DFT results

LAK on r2SCAN geometries run on InGaZnO4 in the amorphous phase, In atom (neighbours O at 2.10, 2.13, 2.15, 2.18, 2.29 and 2.31 Å; nearest metal Zn at 3.10 Å; 4.4 Å from the defect) at an O vacancy holding one H (charge 0; as H on metal; the missing O was bonded to 1 In, 1 Ga and 1 Zn; nearest metals Ga at 1.6 Å, In at 1.8 Å, Ga at 2.6 Å, Ga at 3.5 Å and Ga at 3.6 Å) (remark: a learned potential made the glass; the structure isn't a minimum in HSE06; this form is never the stable one in HSE06) finished: net s spin on the atom (in its PAW sphere) = 0.002 electrons, net p spin on the atom (in its PAW sphere) = 0.000 electrons, net d spin on the atom (in its PAW sphere) = 0.001 electrons